DFT results

Formula; System; Method; Remark; ⁶⁷Zn C_Q [MHz]
InGaZnO₄ in a low-density amorphous state at 5.24 g/cm³; "Zn atom (bonded to 4 O; 3.59 Å from the defect) at an O vacancy (charge +2; the missing O was bonded to 1 In, 1 Ga and 1 Zn; nearest metals Zn at 2.2 Å, Ga at 3.0 Å, Zn at 3.4 Å, In at 3.4 Å and Zn at 3.4 Å)"; HSE06 on r2SCAN geometries; "such values missed their lab check; a learned potential made the glass; the structure isn't a minimum in HSE06; includes a lasting rearrangement of the glass; the sign means little, as η is near 1"; -15.7